1. monoclinic C22H42Cl4N4Pd [C2/m]: r2SCAN+rVV10 shifted to the HSE06 gap static refractive index n(0) 1.66, ion-clamped dielectric constant 2.76, index of refraction at 589 nm 1.69, birefringence Δn at long wavelengths 0.079, refractive-index anisotropy at 589 nm 0.084, V-number 35
2. monoclinic Na4LiCl5 [C2/m]: r2SCAN shifted to the HSE06 gap static refractive index n(0) 1.60, ion-clamped dielectric constant 2.58, index of refraction at 589 nm 1.62, birefringence Δn at long wavelengths 0.000, refractive-index anisotropy at 589 nm 0.000, V-number 49